{"compound": "kröhnkite-type Na2Cd(SO4)2·2H2O", "method": "r2SCAN meta-GGA", "average Na Bader charge [e]": 0.91, "average Cd Bader charge [e]": 1.45, "average H Bader charge [e]": 0.65, "average S Bader charge [e]": 4.07, "average O Bader charge [e]": -1.40}
{"compound": "C8H18N4O4", "space_group": "P21/c", "method": "r2SCAN+rVV10", "average C Bader charge [e]": 0.17, "average H Bader charge [e]": 0.05, "average O Bader charge [e]": -0.63, "average N Bader charge [e]": 0.05}
{"compound": "Y4PtTeSe2", "space_group": "P2/m", "method": "r2SCAN+rVV10", "average Y Bader charge [e]": 1.75, "average Pt Bader charge [e]": -2.41, "average Te Bader charge [e]": -1.48, "average Se Bader charge [e]": -1.54}
{"compound": "BaPtIn4", "space_group": "Cmcm", "method": "r2SCAN meta-GGA", "average Ba Bader charge [e]": 1.17, "average Pt Bader charge [e]": -1.40, "average In Bader charge [e]": 0.06}
{"compound": "Mn2Pd6Sn", "space_group": "P-1", "method": "r2SCAN meta-GGA", "average Mn Bader charge [e]": 0.90, "average Pd Bader charge [e]": -0.42, "average Sn Bader charge [e]": 0.73}
{"compound": "K2TlF5", "space_group": "Pnma", "method": "r2SCAN meta-GGA", "average K Bader charge [e]": 0.89, "average Tl Bader charge [e]": 1.93, "average F Bader charge [e]": -0.74}
{"compound": "Gd5Si4", "space_group": "Pnma", "method": "r2SCAN meta-GGA", "average Gd Bader charge [e]": 1.34, "average Si Bader charge [e]": -1.68}
{"compound": "Ca10V6O25", "space_group": "P-6", "method": "r2SCAN meta-GGA", "average Ca Bader charge [e]": 1.63, "average V Bader charge [e]": 2.23, "average O Bader charge [e]": -1.19}
{"compound": "Y3PdCu2", "space_group": "Cmmm", "method": "r2SCAN meta-GGA", "average Y Bader charge [e]": 1.56, "average Pd Bader charge [e]": -1.79, "average Cu Bader charge [e]": -1.44}
{"compound": "C11H7ClN4O", "space_group": "P-1", "method": "r2SCAN+rVV10", "average C Bader charge [e]": 0.53, "average H Bader charge [e]": 0.11, "average O Bader charge [e]": -1.22, "average N Bader charge [e]": -1.29, "average Cl Bader charge [e]": -0.24}
{"compound": "C12H10Br2N2Zn", "space_group": "P-1", "method": "r2SCAN+rVV10", "average N Bader charge [e]": -1.36, "average H Bader charge [e]": 0.09, "average Zn Bader charge [e]": 1.12, "average C Bader charge [e]": 0.17, "average Br Bader charge [e]": -0.64}
{"compound": "Mg2TiPd3", "space_group": "P4/mmm", "method": "r2SCAN meta-GGA", "average Mg Bader charge [e]": 1.58, "average Ti Bader charge [e]": 1.51, "average Pd Bader charge [e]": -1.56}